Relaxed structures from a DFT study of SiF3 adsorbed on Si-terminated NbSi2(10-12) precovered with 5.2 Cl per nm²

They can include metastable forms and reference structures, such as a clean host or a free molecule. Learned potentials proposed many of the starting structures, and made any amorphous part.

A slab (Cl8F3Nb27Si61), relaxed in rev-vdW-DF2 with the first 45 atoms held:
99
Lattice="14.3393 0 0 -4.658 10.7008 0 0 0 25" pbc="T T F"
Si 10.837 1.617 6
Si 6.56 2.243 6.037
Si -0.275 5.184 6
Si 9.787 5.81 6.037
Si 2.952 8.751 6
Si -1.325 9.377 6.037
Si 13.782 0.504 6.487
Si 2.67 4.071 6.487
Si 5.897 7.638 6.487
Nb 8.364 0.541 6.881
Si 4.105 1.081 6.863
Nb 11.592 4.108 6.881
Si 7.332 4.648 6.863
Nb 0.479 7.674 6.881
Si 10.559 8.215 6.863
Nb 0.284 2.986 7.313
Nb 3.511 6.553 7.313
Nb 6.738 10.12 7.313
Nb 1.702 0.082 7.744
Nb 4.929 3.648 7.744
Nb 8.156 7.215 7.744
Si 9.119 3.031 7.763
Si -1.993 6.598 7.763
Si 1.234 10.165 7.763
Si 12.238 1.901 8.138
Si 1.126 5.468 8.138
Si 4.353 9.035 8.138
Si 6.803 2.023 8.588
Si 2.526 2.649 8.626
Si 10.03 5.59 8.588
Si 5.753 6.216 8.626
Si -1.082 9.157 8.588
Si 8.981 9.783 8.626
Si 9.748 0.911 9.076
Si -1.364 4.478 9.076
Si 1.863 8.045 9.076
Nb 4.331 0.947 9.47
Si 0.071 1.487 9.451
Nb 7.558 4.514 9.47
Si 3.298 5.054 9.451
Nb 10.785 8.081 9.47
Si 6.525 8.621 9.451
Nb 10.589 3.393 9.901
Nb -0.523 6.96 9.901
Nb 2.704 10.526 9.901
Nb 12.009 0.499 10.29
Si 5.093 3.434 10.33
Nb 0.9 4.067 10.284
Si 8.322 6.998 10.329
Nb 4.128 7.637 10.291
Si -2.793 10.568 10.33
Si 8.223 2.299 10.7
Si 11.447 5.864 10.702
Si 0.335 9.43 10.703
Si 12.837 3.066 11.142
Si 1.726 6.637 11.142
Si 2.691 2.417 11.246
Si 9.147 9.551 11.248
Si 4.958 10.207 11.154
Si 5.921 5.984 11.251
Si 5.717 1.324 11.755
Si 8.948 4.888 11.757
Si -2.163 8.456 11.754
Nb 0.266 1.385 12.003
Nb 3.495 4.954 12.002
Nb 6.728 8.515 11.989
Si 10.466 1.848 12.163
Si -0.644 5.413 12.168
Si 2.58 8.978 12.172
Nb 3.352 0.215 12.442
Nb 6.581 3.782 12.441
Nb 9.81 7.347 12.441
Nb 7.991 0.815 12.821
Nb 11.226 4.374 12.827
Nb 0.113 7.941 12.828
Si 12.25 0.331 12.916
Si 1.151 3.905 12.901
Si 4.375 7.472 12.911
Si 4.213 2.774 13.131
Si 7.445 6.339 13.135
Si -3.67 9.904 13.131
Si 8.919 3.098 13.502
Si -2.195 6.668 13.501
Si 1.029 10.239 13.5
Si 2.065 6.417 13.749
Si 5.3 9.97 13.723
Si -1.131 2.89 13.75
Cl 3.374 1.573 14.762
Cl 6.616 5.128 14.76
Cl 9.843 8.703 14.763
Cl 6.766 0.427 15.162
Cl 10.014 3.96 15.161
Cl -1.103 7.538 15.161
Cl -0.809 2.423 15.781
Cl 2.371 5.93 15.776
Si 5.656 9.392 15.97
F 6.799 8.29 16.181
F 4.336 8.796 16.643
F 6.088 10.664 16.833

A slab (Cl8F3Nb27Si61), relaxed in rev-vdW-DF2 with the first 45 atoms held:
99
Lattice="14.3393 0 0 -4.658 10.7008 0 0 0 25" pbc="T T F"
Si 10.837 1.617 6
Si 6.56 2.243 6.037
Si -0.275 5.184 6
Si 9.787 5.81 6.037
Si 2.952 8.751 6
Si -1.325 9.377 6.037
Si 13.782 0.504 6.487
Si 2.67 4.071 6.487
Si 5.897 7.638 6.487
Nb 8.364 0.541 6.881
Si 4.105 1.081 6.863
Nb 11.592 4.108 6.881
Si 7.332 4.648 6.863
Nb 0.479 7.674 6.881
Si 10.559 8.215 6.863
Nb 0.284 2.986 7.313
Nb 3.511 6.553 7.313
Nb 6.738 10.12 7.313
Nb 1.702 0.082 7.744
Nb 4.929 3.648 7.744
Nb 8.156 7.215 7.744
Si 9.119 3.031 7.763
Si -1.993 6.598 7.763
Si 1.234 10.165 7.763
Si 12.238 1.901 8.138
Si 1.126 5.468 8.138
Si 4.353 9.035 8.138
Si 6.803 2.023 8.588
Si 2.526 2.649 8.626
Si 10.03 5.59 8.588
Si 5.753 6.216 8.626
Si -1.082 9.157 8.588
Si 8.981 9.783 8.626
Si 9.748 0.911 9.076
Si -1.364 4.478 9.076
Si 1.863 8.045 9.076
Nb 4.331 0.947 9.47
Si 0.071 1.487 9.451
Nb 7.558 4.514 9.47
Si 3.298 5.054 9.451
Nb 10.785 8.081 9.47
Si 6.525 8.621 9.451
Nb 10.589 3.393 9.901
Nb -0.523 6.96 9.901
Nb 2.704 10.526 9.901
Nb 12.009 0.5 10.289
Si 5.093 3.434 10.33
Nb 0.9 4.067 10.285
Si 8.322 6.998 10.329
Nb 4.128 7.638 10.291
Si -2.793 10.568 10.33
Si 8.224 2.299 10.7
Si 11.447 5.863 10.701
Si 0.335 9.43 10.702
Si 12.838 3.066 11.141
Si 1.727 6.636 11.141
Si 2.69 2.417 11.247
Si 5.921 5.984 11.25
Si 9.146 9.55 11.248
Si 4.959 10.207 11.155
Si 5.717 1.323 11.754
Si 8.948 4.888 11.756
Si -2.163 8.456 11.753
Nb 0.266 1.384 12.004
Nb 3.496 4.954 12.003
Nb 6.727 8.515 11.993
Si 10.467 1.846 12.165
Si -0.644 5.411 12.168
Si 2.576 8.978 12.168
Nb 3.352 0.215 12.442
Nb 6.582 3.781 12.441
Nb 9.811 7.346 12.44
Nb 7.991 0.813 12.822
Nb 11.225 4.373 12.826
Nb 0.113 7.942 12.825
Si 12.253 0.327 12.915
Si 1.152 3.907 12.904
Si 4.376 7.48 12.913
Si 4.214 2.773 13.132
Si 7.444 6.339 13.135
Si -3.669 9.902 13.131
Si 8.92 3.097 13.5
Si -2.193 6.667 13.5
Si 1.027 10.24 13.499
Si -1.132 2.891 13.748
Si 2.075 6.432 13.747
Si 5.303 9.971 13.73
Cl 3.374 1.571 14.762
Cl 6.618 5.119 14.757
Cl 9.856 8.692 14.762
Cl 6.766 0.416 15.16
Cl 10.015 3.957 15.162
Cl -1.099 7.534 15.16
Cl -0.818 2.435 15.781
Cl 2.384 5.974 15.781
Si 5.723 9.452 15.988
F 5.538 7.896 16.314
F 7.216 9.828 16.42
F 4.756 10.244 16.983

A slab (Cl8F3Nb27Si61), relaxed in rev-vdW-DF2 with the first 45 atoms held:
99
Lattice="14.3393 0 0 -4.658 10.7008 0 0 0 25" pbc="T T F"
Si 10.837 1.617 6
Si 6.56 2.243 6.037
Si -0.275 5.184 6
Si 9.787 5.81 6.037
Si 2.952 8.751 6
Si -1.325 9.377 6.037
Si 13.782 0.504 6.487
Si 2.67 4.071 6.487
Si 5.897 7.638 6.487
Nb 8.364 0.541 6.881
Si 4.105 1.081 6.863
Nb 11.592 4.108 6.881
Si 7.332 4.648 6.863
Nb 0.479 7.674 6.881
Si 10.559 8.215 6.863
Nb 0.284 2.986 7.313
Nb 3.511 6.553 7.313
Nb 6.738 10.12 7.313
Nb 1.702 0.082 7.744
Nb 4.929 3.648 7.744
Nb 8.156 7.215 7.744
Si 9.119 3.031 7.763
Si -1.993 6.598 7.763
Si 1.234 10.165 7.763
Si 12.238 1.901 8.138
Si 1.126 5.468 8.138
Si 4.353 9.035 8.138
Si 6.803 2.023 8.588
Si 2.526 2.649 8.626
Si 10.03 5.59 8.588
Si 5.753 6.216 8.626
Si -1.082 9.157 8.588
Si 8.981 9.783 8.626
Si 9.748 0.911 9.076
Si -1.364 4.478 9.076
Si 1.863 8.045 9.076
Nb 4.331 0.947 9.47
Si 0.071 1.487 9.451
Nb 7.558 4.514 9.47
Si 3.298 5.054 9.451
Nb 10.785 8.081 9.47
Si 6.525 8.621 9.451
Nb 10.589 3.393 9.901
Nb -0.523 6.96 9.901
Nb 2.704 10.526 9.901
Nb 12.009 0.5 10.289
Si 5.093 3.434 10.329
Nb 0.9 4.067 10.285
Si 8.322 6.998 10.329
Nb 4.128 7.638 10.292
Si -2.794 10.568 10.33
Si 8.224 2.298 10.7
Si 11.447 5.864 10.701
Si 0.335 9.43 10.702
Si 12.838 3.066 11.141
Si 1.726 6.636 11.141
Si 2.69 2.417 11.246
Si 9.146 9.551 11.248
Si 4.959 10.208 11.155
Si 5.922 5.984 11.25
Si 5.717 1.323 11.753
Si 8.948 4.888 11.757
Si -2.164 8.456 11.754
Nb 0.267 1.385 12.004
Nb 3.496 4.955 12.003
Nb 6.727 8.515 11.992
Si 10.468 1.846 12.165
Si -0.644 5.412 12.167
Si 2.575 8.979 12.167
Nb 3.352 0.215 12.442
Nb 6.582 3.78 12.44
Nb 9.811 7.346 12.44
Nb 7.991 0.812 12.823
Nb 11.226 4.373 12.826
Nb 0.113 7.941 12.826
Si 12.254 0.327 12.915
Si 1.153 3.91 12.903
Si 4.376 7.482 12.912
Si 4.214 2.773 13.131
Si 7.444 6.338 13.136
Si -3.671 9.903 13.131
Si 8.921 3.096 13.5
Si -2.194 6.667 13.5
Si 1.027 10.24 13.499
Si -1.123 2.901 13.749
Si 2.081 6.438 13.748
Si 5.3 9.965 13.732
Cl 3.373 1.572 14.761
Cl 6.619 5.114 14.755
Cl 9.85 8.694 14.764
Cl 6.762 0.418 15.159
Cl 10.016 3.957 15.162
Cl -1.1 7.534 15.16
Cl -0.802 2.447 15.783
Cl 2.399 5.981 15.783
Si 5.742 9.447 15.987
F 5.728 7.875 16.287
F 7.181 9.977 16.439
F 4.684 10.106 16.986

A slab (Cl8F3Nb27Si61), relaxed in rev-vdW-DF2 with the first 45 atoms held:
99
Lattice="14.3393 0 0 -4.658 10.7008 0 0 0 25" pbc="T T F"
Si 10.837 1.617 6
Si 6.56 2.243 6.037
Si -0.275 5.184 6
Si 9.787 5.81 6.037
Si 2.952 8.751 6
Si -1.325 9.377 6.037
Si 13.782 0.504 6.487
Si 2.67 4.071 6.487
Si 5.897 7.638 6.487
Nb 8.364 0.541 6.881
Si 4.105 1.081 6.863
Nb 11.592 4.108 6.881
Si 7.332 4.648 6.863
Nb 0.479 7.674 6.881
Si 10.559 8.215 6.863
Nb 0.284 2.986 7.313
Nb 3.511 6.553 7.313
Nb 6.738 10.12 7.313
Nb 1.702 0.082 7.744
Nb 4.929 3.648 7.744
Nb 8.156 7.215 7.744
Si 9.119 3.031 7.763
Si -1.993 6.598 7.763
Si 1.234 10.165 7.763
Si 12.238 1.901 8.138
Si 1.126 5.468 8.138
Si 4.353 9.035 8.138
Si 6.803 2.023 8.588
Si 2.526 2.649 8.626
Si 10.03 5.59 8.588
Si 5.753 6.216 8.626
Si -1.082 9.157 8.588
Si 8.981 9.783 8.626
Si 9.748 0.911 9.076
Si -1.364 4.478 9.076
Si 1.863 8.045 9.076
Nb 4.331 0.947 9.47
Si 0.071 1.487 9.451
Nb 7.558 4.514 9.47
Si 3.298 5.054 9.451
Nb 10.785 8.081 9.47
Si 6.525 8.621 9.451
Nb 10.589 3.393 9.901
Nb -0.523 6.96 9.901
Nb 2.704 10.526 9.901
Nb 12.01 0.499 10.283
Si 5.094 3.448 10.318
Nb 0.902 4.064 10.295
Si 8.32 7 10.331
Nb 4.125 7.633 10.284
Si -2.797 10.566 10.319
Si 8.219 2.296 10.698
Si 11.448 5.864 10.701
Si 0.341 9.427 10.699
Si 12.845 3.068 11.139
Si 1.726 6.624 11.144
Si 4.951 10.2 11.14
Si 5.921 5.989 11.242
Si 2.703 2.437 11.288
Si 9.145 9.551 11.251
Si 5.718 1.338 11.751
Si 8.946 4.892 11.754
Si -2.171 8.444 11.757
Nb 0.281 1.385 12.014
Nb 3.514 4.953 12.006
Nb 6.722 8.522 12.004
Si 10.467 1.843 12.174
Si -0.642 5.41 12.168
Si 2.572 8.983 12.181
Nb 3.351 0.196 12.387
Nb 6.57 3.784 12.421
Nb 9.804 7.345 12.446
Nb 7.989 0.81 12.822
Nb 11.219 4.373 12.818
Nb 0.111 7.94 12.821
Si 12.259 0.317 12.898
Si 1.162 3.91 12.926
Si 4.38 7.475 12.897
Si 7.432 6.33 13.134
Si -3.664 9.904 13.122
Si 4.193 2.733 13.214
Si 8.903 3.107 13.492
Si -2.194 6.662 13.498
Si 0.994 10.257 13.495
Si -1.211 2.808 13.745
Si 2.114 6.483 13.745
Si 5.287 9.995 13.742
Cl 6.575 5.125 14.755
Cl 9.857 8.698 14.763
Cl 6.766 0.444 15.138
Cl 9.987 3.99 15.147
Cl -1.099 7.532 15.153
Si 3.502 2.125 15.373
F 3.229 0.542 15.527
Cl 13.318 2.324 15.782
F 2.139 2.821 15.814
Cl 2.473 6.111 15.787
Cl 5.608 9.533 15.774
F 4.589 2.5 16.476

A slab (Cl8Nb27Si60), relaxed in rev-vdW-DF2 with the first 45 atoms held:
95
Lattice="14.3393 0 0 -4.658 10.7008 0 0 0 25" pbc="T T F"
Si 10.837 1.617 6
Si 6.56 2.243 6.037
Si -0.275 5.184 6
Si 9.787 5.81 6.037
Si 2.952 8.751 6
Si -1.325 9.377 6.037
Si 13.782 0.504 6.487
Si 2.67 4.071 6.487
Si 5.897 7.638 6.487
Nb 8.364 0.541 6.881
Si 4.105 1.081 6.863
Nb 11.592 4.108 6.881
Si 7.332 4.648 6.863
Nb 0.479 7.674 6.881
Si 10.559 8.215 6.863
Nb 0.284 2.986 7.313
Nb 3.511 6.553 7.313
Nb 6.738 10.12 7.313
Nb 1.702 0.082 7.744
Nb 4.929 3.648 7.744
Nb 8.156 7.215 7.744
Si 9.119 3.031 7.763
Si -1.993 6.598 7.763
Si 1.234 10.165 7.763
Si 12.238 1.901 8.138
Si 1.126 5.468 8.138
Si 4.353 9.035 8.138
Si 6.803 2.023 8.588
Si 2.526 2.649 8.626
Si 10.03 5.59 8.588
Si 5.753 6.216 8.626
Si -1.082 9.157 8.588
Si 8.981 9.783 8.626
Si 9.748 0.911 9.076
Si -1.364 4.478 9.076
Si 1.863 8.045 9.076
Nb 4.331 0.947 9.47
Si 0.071 1.487 9.451
Nb 7.558 4.514 9.47
Si 3.298 5.054 9.451
Nb 10.785 8.081 9.47
Si 6.525 8.621 9.451
Nb 10.589 3.393 9.901
Nb -0.523 6.96 9.901
Nb 2.704 10.526 9.901
Nb 12.013 0.503 10.289
Si 5.098 3.437 10.326
Nb 0.9 4.068 10.287
Si 8.324 7 10.324
Nb 4.124 7.629 10.286
Si -2.793 10.568 10.325
Si 8.226 2.29 10.707
Si 11.449 5.866 10.699
Si 0.333 9.432 10.702
Si 12.839 3.067 11.141
Si 1.726 6.635 11.14
Si 4.946 10.193 11.138
Si 2.692 2.419 11.242
Si 5.922 5.988 11.245
Si 9.146 9.551 11.244
Si 5.718 1.325 11.735
Si 8.957 4.891 11.743
Si -2.161 8.457 11.75
Nb 0.273 1.391 11.996
Nb 3.499 4.958 12
Nb 6.729 8.521 12.005
Si 10.489 1.847 12.181
Si -0.644 5.412 12.164
Si 2.59 8.991 12.172
Nb 3.351 0.219 12.433
Nb 6.582 3.786 12.437
Nb 9.813 7.349 12.436
Nb 11.228 4.38 12.823
Nb 0.111 7.939 12.827
Si 12.29 0.331 12.911
Nb 7.969 0.832 12.867
Si 1.15 3.901 12.905
Si 4.346 7.421 12.916
Si 4.215 2.775 13.127
Si 7.459 6.334 13.122
Si -3.668 9.905 13.124
Si 8.921 3.125 13.492
Si -2.193 6.673 13.494
Si 1.007 10.234 13.489
Si 5.176 9.914 13.55
Si -1.129 2.882 13.741
Si 2.014 6.365 13.742
Cl 3.355 1.579 14.755
Cl 6.616 5.138 14.765
Cl 9.853 8.697 14.768
Cl 6.689 0.492 15.155
Cl 10.009 3.998 15.159
Cl -1.106 7.539 15.161
Cl -0.817 2.427 15.784
Cl 2.35 5.919 15.785
